{"compound": "O₄SiZn₂ phase II", "system": "cadmium incorporated on the silicon sublattice, substituted fraction x = 1/4", "method": "PBEsol", "substitutional energy [eV]": 9.84}
{"compound": "(100)-oriented CSi₆Sn₃ surface", "space_group": "Imm2, orthorhombic", "system": "film thickness 7.8 Å", "method": "r2SCAN", "average nearest-neighbor distance [Å]": 2.304, "film thickness (nucleus to nucleus) [Å]": 8.799, "minimum interatomic distance [Å]": 1.797}
{"compound": "(101̄0)-oriented Ag₅Au surface", "space_group": "P6̄2m, hexagonal", "system": "film thickness 12.9 Å", "method": "HSE06", "calculated electronic band gap [eV]": 0.00}
{"compound": "CaCu₂Mg₂", "space_group": "P1̄, triclinic", "method": "AM05", "D(E) averaged from about 0.4 eV below to about 0.4 eV above E_F [states/eV per atom]": 0.478}
{"compound": "Fe₂Ni₃Pt₃", "space_group": "I4₁22, tetragonal", "system": "neutral nickel-site vacancy (next to 4 Fe, 4 Ni and 4 Pt), 32-atom supercell, elemental reference states", "method": "PET-OMat-S (machine-learned potential)", "E_form [eV]": 1.70}
{"compound": "Al₄Ca₂IrPt₃", "space_group": "C222, orthorhombic", "system": "tin incorporated on the aluminum sublattice (site 1 of 3), substituted fraction x = 1/12", "method": "r²SCAN+SOC", "D(E) averaged from about 0.4 eV below to about 0.4 eV above E_F [states/eV per atom]": 0.379}
{"compound": "Ga₆SSe₅", "system": "neutral selenium-site vacancy (site 4 of 5) in a sheet, supercell of 36 atoms", "method": "LDA", "E_vac − E_CBM [eV]": 4.73}
{"compound": "PdTa", "space_group": "P4/nmm, tetragonal", "system": "gold incorporated on the palladium sublattice, substituted fraction x = 1/16", "method": "r2SCAN", "unit-cell parameter a [Å]": 3.295, "c [Å]": 6.068, "mean dopant-site bond length (CN = 14) [Å]": 2.966, "volumetric strain based on volume per atom [%]": 0.419}
{"compound": "SrCo2Zn3", "space_group": "P6/mmm", "method": "r2SCAN", "unit-cell parameter a [Å]": 5.461, "c [Å]": 3.860}
{"compound": "(112̄0)-oriented Cs₂F₆Fe surface", "space_group": "P3̄m1, trigonal", "system": "film thickness 12.2 Å", "method": "PET-OMat-S (machine-learned potential)", "γ_surf [J/m^2]": 0.23}
{"compound": "(010)-oriented Ca₅O₆Zn surface", "space_group": "C2/m, monoclinic", "system": "film thickness 14.9 Å", "method": "HISS", "calculated electronic band gap [eV]": 3.61}
{"compound": "(110)-oriented Nb₃Rh surface", "space_group": "Fm3̄m, cubic", "system": "film thickness 9.0 Å", "method": "HSE06", "calculated electronic band gap [eV]": 0.00, "measured": "bulk Nb3Rh (A15, Pm-3n): band gap = 0 eV (a metal, no gap)"}